First-principles data

At the rev-vdW-DF2 level, Si2H6 adsorbed on Ru(0001) with an O precoverage of 5.9 nm⁻² (slab area 1.02 × 10⁻¹⁴ cm² per cell) (remark: an adsorbate has partly split; it may split as it lands) shows a shortest interfacial Si–Ru bond, adsorbate Si to surface Ru of 2.35 angstrom, a shortest interfacial H–Ru bond, adsorbate H to surface Ru of 1.70 angstrom, a longest Si–H bond in the adsorbed species of 1.80 angstrom and a d_Si–Si of the adsorbed species of 2.88 angstrom.